Computed values

Ni(CH3N(CH3)CHCH(CH3)O)(dmap) adsorbed on Si-terminated NiSi2(111), dmap: 1-dimethylamino-2-propoxide
functional: RPBE//rev-vdW-DF2
remark: the same calculation in rev-vdW-DF2 missed its lab check
formation energy w.r.t. Ni(s) + CH4(g) + H2O(g) + NH3(g) + H2(g): 11.94 eV

amorphous InGaZnO4 (cooled at 3 K/ps), Zn atom (bonded to 3 O and 1 H; to 4 O without the defect; 1.97 Å from the defect) at an O vacancy holding two H (charge +2; as one H on metal and a hydroxyl; the missing O was bonded to 2 In, 1 Ga and 1 Zn; nearest metals Ga at 1.9 Å, Zn at 2.1 Å, In at 2.3 Å, In at 2.5 Å and Zn at 3.3 Å)
functional: r²SCAN
remark: such values missed their lab check; a learned potential made the glass
electric quadrupole interaction constant C_Q(⁶⁷Zn): -38.1 MHz
quadrupolar asymmetry: 0.73

O-decorated hcp Ru (9 -5 -4 -3)/(-3 8 -5 -7) 77° asymmetric GB, lowest arrangement found, 4.35 solute atoms per nm²
functional: PBEsol
remark: not checked against measurements
ΔE_seg averaged per solute atom, reference most stable site in bulk Ru (negative = bound): -2.52 eV

reaction WFCl5(g) → WFCl4(g) + Cl(g)
functional: B2GP-PLYP-D3(BJ)//ωB97X-D3(BJ)
remark: not checked against measurements
dissociation energy at 0 K: 2.40 eV